Computed values

When the reaction Ti(N(CH3)2)4(g) + 4 SiH2I2(g) → TiSi2(s) + 2 SiI4(g) + 2 HN(CH3)2(g) + 2 CH3NCH2(g) + 4 H2(g) is calculated with optB88-vdW//rev-vdW-DF2 (remark: this method missed its lab check, putting depositions too far uphill), the reaction energy (electronic) is 2.69 eV, the Gibbs free energy of reaction at 200 °C and 1 bar partial pressure of each gas is -0.28 eV, the Gibbs free energy of reaction at 300 °C and 1 bar partial pressure of each gas is -0.85 eV and the Gibbs free energy of reaction at 400 °C and 1 bar partial pressure of each gas is -1.41 eV.
When those unreacted O-H bonds that were held in place (3 per cell) around the step Hf-O-H* + ZnEt2 → Hf-O-ZnEt* + C2H6 (earlier: HfCl4 binds at O-H and loses Cl as HCl, then H2O replaces the grafted group's Cl with OH, releasing HCl (three times)) on hydroxylated α-cristobalite SiO2(101) (single silanols, 4.9 OH/nm²) (1.6 nm² cell) is calculated with finite-field PBEsol (remark: not checked against measurements; another conformer than in r2SCAN+rVV10; the product may have lower forms; each bond is taken as a local mode), the combined infrared band strength of their stretches following the step, for polarisation normal to the surface is 31 km/mol.
We ran HSE06 on a Hf atom (bonded to 6 O at 1.98 to 2.37 Å; 5.6 Å from the defect's centre; 1.3 Å into the amorphous HfO2 from the interface) at an O vacancy with added H (charge +3; 4.2 Å into the amorphous InGa3Zn2O8 from the interface) in a stack of amorphous InGa3Zn2O8 capped with amorphous HfO2 (remark: one small model of the interface; includes a wider rearrangement of the stack; atoms move off their sites; the passivant doesn't stay bonded at the defect) and found that its ground-state IAO charge of Hf is 1.58 e.
When the band of the O-H stretch of hydrogen-bonded OH bonded to Al and In (one mode per cell) at the reacting site after the step O-AlCl2* + H2O → O-AlCl(OH)* + HCl (earlier: AlCl3 monomer binds at O-H and loses Cl as HCl) on amorphous InGaZnO4 surface model (OH coverage = 6.9 nm⁻²) (1.2 nm² cell) is calculated with rev-vdW-DF2 (remark: not checked against measurements; one small patch, and a learned potential made the glass; the product may have lower forms), the integrated IR absorption intensity per cell, polarised along the surface normal is 100 km/mol.
When C_i near SiO2/4H-SiC on the polar (0001) and (0001̄) faces (model 3) (0.6 Å into the amorphous SiO2 from interface 2, the C face, (000-1), of 4H-SiC against SiO2, bonded to 1 C + 1 O at charge +2, bonded to 1 C + 1 H + 2 Si at charge -2) is calculated with TASK (remark: one site in one model; includes a wider rearrangement of the stack; the defect moves or rebonds away from this site; the same calculation in HSE06 missed its lab check), the effective correlation energy U for defect charge q = -1 is 1.48 eV.
When Li at an Nb site in a-NbN (mean over sites) is calculated with r²SCAN (remark: not checked against measurements; a learned potential made the glass), the energy of substitution with Li and Nb chemical potentials taken from the bulk elements is 0.30 eV.
We ran CCSD(T)//ωB97X-D3(BJ) on the protolytic elimination of HI from SiH2I2 + HN(CH3)2 to form SiH2IN(CH3)2 in the gas phase and found that its heat of reaction ΔH at 298 K is 2.4 kJ mol⁻¹.
We ran HISS + one-dimensional multiphonon theory with HSE06 coupling on C on Si's site next to Sb on Si's site in diamond cubic Si in Fd-3m (net spin 0 μB at charge +1 and 1 μB at charge 0) (remark: the pair isn't bound at some charges; the carrier changes its orbital on the way; from an extrapolated curve; near or past the s-wave limit, so it only shows fast capture; such values missed their lab check badly, and real capture can be far faster) and found that its σn (direct multiphonon, 300 K, q = +1) is 2.9e-13 cm².
When a Sc_Sn center in rutile SnO2 (charge 0, spin 1/2, about Cs symmetry, nucleus: O with 2 Sn at 2.16 to 2.18 Å and 1 Sc at 2.26 Å, with the most spin) is calculated with r²SCAN on HSE06 geometries (remark: in a test radical the isotropic part was over 25% off the all-electron value), the isotropic part of the ¹⁷O hyperfine tensor is -76.2 MHz and the electron–nuclear dipolar coupling constant T for ¹⁷O (A∥ = A_iso + 2T) is -96.1 MHz.
We ran r²SCAN+rVV10 on a Fe_Zn center in MgZnSe2 in P-4m2 (an ordered alloy) and found that its Fe–Se nearest-neighbour bond length for charge +1 is 2.42 angstrom, its displacement of Fe from the lattice site in charge state +1 is 0.00 angstrom, its Fe–Se nearest-neighbour bond length for charge 0 is 2.47 angstrom and its displacement of Fe from the lattice site in charge state 0 is 0.01 angstrom.
When a single F adatom on bare wurtzite ZnO(10-10) is calculated with PBEsol (remark: the same calculation in r2SCAN+rVV10 missed its lab check on barriers), the Ea for hopping along the fast-diffusion direction is 0.316 eV and the hopping diffusion barrier E_hop along the next-easiest direction after the easiest is 1.724 eV.
When the H_i–Y_Al center in 2H-AlN (charge 0, spin 1/2, about Cs symmetry, nucleus: Al with 4 N at 1.88 to 1.89 Å, 3.9 Å from the atom with the most spin, mean of 2 alike) is calculated with r²SCAN on HSE06 geometries (remark: this charge is never the stable one; the isotropic part lacks core polarization), the a_iso(²⁷Al) is 32.0 MHz and the axial part b of the aluminum-27 hyperfine interaction (A∥ = A_iso + 2b) is 3.50 MHz.
When Sb substituted for one Ti atom 4.2 Å below the TiN(100) surface is calculated with rev-vdW-DF2, the Δz of Sb from the topmost clean-surface atoms (positive outward) is -4.25 angstrom, the Sb displacement from the ideal lattice site is 0.00 angstrom, the shortest Sb–N distance is 2.15 angstrom, the atoms-in-molecules (AIM) charge of antimony is 1.92 e and the maximum host-atom displacement Δr_max is 0.14 angstrom.
We ran HSE06 on r²SCAN geometries on an O atom (bonded to 1 Ga and 3 Zn; 3.15 Å from the defect) at an O vacancy holding one H (charge +1; as H on metal; the missing O was bonded to 4 Zn; nearest metals Zn at 1.9 Å, Zn at 2.0 Å, Zn at 2.0 Å, Zn at 2.4 Å and Zn at 3.1 Å) in amorphous Ga-Zn oxide (Ga:Zn = 1:5) (remark: such values missed their lab check; a learned potential made the glass) and found that its NQCC C_Q for ¹⁷O is -2.41 MHz.
When a C_Pb center in rock-salt PbSe in Fm-3m is calculated with HSE06 (remark: a further charge may be stable; this method missed its lab check), the upper limit of the stable charge-state range is 2 e.
We ran r²SCAN-D4/SMD//B3LYP-D4 on the H3O⁺ acid hydrolysis of the Si-H bond in Si(SiH3)(OH)2-H in aqueous solution (Si cluster model) (3 further explicit waters, etchant at 1 mol/L, direct path with no adduct) (remark: this method missed its lab check; probably too high, as the hydronium must stay beside the bond) and found that its activation free energy at 25 °C (largest rise from the reactants or any earlier minimum) is 91.3 kJ mol⁻¹ and its log10 of the Eyring rate constant per bond (s⁻¹) at 25 °C and 1 M etchant is -3.2.
When calcium and niobium co-doped GaN, hexagonal BN-like polymorph with planarity enforced, 16.7% and 8.33% of cation sites respectively (stress-free, one quasi-random Ga36Ca8Nb4N48 cell) is calculated with HSE06 on r²SCAN+rVV10 geometries (remark: not checked against measurements), the highest occupied level relative to that of the wurtzite phase, aligned at the anions is 0.17 eV and the conduction band minimum relative to that of the wurtzite phase, anion-aligned is -0.31 eV.
When the reactant complex of the gas-phase abstraction Ru(CH2CHCH2)2(cod) + CH3 → Ru(cyclo[CH2CH2CHCHCH2CHCHCH])(CH2CHCH2)2 + CH4 (doublet; cod: 1,5-cyclooctadiene) is calculated with ωB97X-D3(BJ), the carbon–hydrogen distance for the bond that the reaction cleaves is 1.10 angstrom, the C–H Mayer BO (bond cleaved in the reaction) is 0.94, the C–H separation for the bond created by the reaction is 3.77 angstrom and the C-H MBO (bond formed on reaction) is 0.00.
We ran HSE06 on r²SCAN+rVV10 geometries on rock salt Al0.67Sc0.33N with P on 2.08% of the anion sites (stress-free, one quasi-random Al32Sc16PN47 cell) (remark: the same calculation in r2SCAN+rVV10 missed its lab check) and found that its total energy relative to the wurtzite structure is 158.7 meV per formula unit.
We ran HSE06 on the F_i–In_Ga center in α-GaN (charge 0, spin 1/2, about C1 symmetry, nucleus: Ga with 4 N at 1.90 to 1.93 Å, 1.9 Å from the atom with the most spin) (remark: this charge is never the stable one; the sign means little, as η is near 1) and found that its ⁶⁹Ga quadrupolar coupling constant CQ is 15.1 MHz and its electric field gradient asymmetry parameter is 0.93.
When S on O's site next to a vacancy of O in MgO in Fm-3m (in the lowest form on its migration path) is calculated with PBEsol (remark: not checked against measurements), the relaxation volume for q = +2, EF at the VBM is 22.7 Å^3 and the V_rel (q = +2, EF = CBM) is 42.2 Å^3.
When a regular Hf-O bond near the interface of HfO2 on Ge(001) (1.8 Å into the amorphous HfO2 from interface 1, the upper (001) face of Ge against HfO2, total charge 0, reaction: among the atoms of Hf-O + H2O, a step that breaks Ge-Ge, O-Hf, O-Hf, Hf-O and O-H and forms Ge-O, Hf-O, Hf-O and O-H) is calculated with r²SCAN+rVV10 (remark: one path at one site in one model; an end point may not be fully relaxed; not checked against measurements), the EFS − E(site⁰) − E(H2O, gas) is -1.79 eV.
When La on Hf's site next to interstitial Cu in monoclinic HfO2 in P21/c (charge 0, atom: Cu with 5 O at 1.96 to 2.49 Å and 3 Hf at 2.50 to 2.79 Å, part of the defect) is calculated with PBEsol ΔSCF on r²SCAN geometries (remark: such values missed their lab check, which had only other elements), the Cu 2p core-level shift with respect to Cu_Hf in the -3 charge state is 2.72 eV.
We ran HSE06 on r²SCAN geometries on an In atom (bonded to 6 O; 2.99 Å from the defect) at interstitial H (charge -1; as a hydroxyl; nearest metals In at 2.6 Å, In at 2.6 Å, In at 3.0 Å, In at 3.0 Å and Ga at 3.2 Å) in a-InGaO (In:Ga = 3:1) (remark: such values missed their lab check, which had only other elements; a learned potential made the glass; it may ionize in a larger cell; metals trap two of the electrons, and in HSE06 such forms are almost never as stable as charge +1; includes a lasting rearrangement of the glass) and found that its indium-115 quadrupolar coupling C_Q is -333 MHz.